DFT results

The removal of one surface atom as SiCl(g) on Si(110):H, one H on each top Si atom, after substituting Cl for 2.4 H per nm² (simulation cell with a 1.25 nm² cross-section parallel to the surface) was studied in rev-vdW-DF2//r2SCAN+rVV10 (remark: not checked against measurements; an upper bound), where its removal energy (at the easiest site found, with any ligands taken from the surface) equals 5.22 eV.